Computed values

According to HSE06, C on Al's site next to Ca on Al's site in α-Al2O3 (space group R-3c) (charge -3, spin 1/2, about C1 symmetry, nucleus: Ca with 6 O at 2.06 to 2.40 Å and 1 C at 2.75 Å, part of the defect, 2.75 Å from the atom with the most spin) has a quadrupole coupling constant e²qQ/h of ⁴³Ca of -5.15 MHz, a quadrupolar asymmetry parameter ηQ of 0.31, a local spin population from Voronoi analysis of 0.001 electrons and a d-orbital spin population in the atom's PAW sphere of 0.001 electrons.

At the DD-PBE0 on HSE06 geometries level, Ca on Ga's site next to Li on Ga's site in wurtzite GaN (space group P63mc) (charge -2, spin 1/2, about Cs symmetry, nucleus: Ca with 5 N at 2.19 to 2.93 Å, part of the defect, 2.19 Å from the atom with the most spin) shows a quadrupole coupling constant e²qQ/h of ⁴³Ca of 1.91 MHz and a local spin population from Voronoi analysis of 0.043 electrons.